{"formula": "Ru2Al3 intermetallic", "sg": "I4/mmm", "case": "V_Al–Br complex, lowest-energy Al site", "xc": "RPBE on rescaled r²SCAN geometries", "remark": "not checked against measurements; the small cell strains the interstitial, raising its energy", "log₁₀(N_vac/N_host) for a trapped Br fraction of 0.5 at T = 100 °C": -76.0, "log₁₀(N_vac/N_host) for a trapped Br fraction of 0.5 at T = 400 °C": -42.4, "log₁₀(N_vac/N_host) for a trapped Br fraction of 0.5 at T = 800 °C": -26.9}
{"formula": "TiAl3", "sg": "I4/mmm", "case": "Br trapped at a vacancy of Ti", "xc": "r²SCAN", "remark": "not checked against measurements", "log₁₀(N_vac/N_host) for a trapped Br fraction of 0.5 at T = 100 °C": -48.0, "log₁₀(N_vac/N_host) for a trapped Br fraction of 0.5 at T = 400 °C": -26.6, "log₁₀(N_vac/N_host) for a trapped Br fraction of 0.5 at T = 800 °C": -16.8}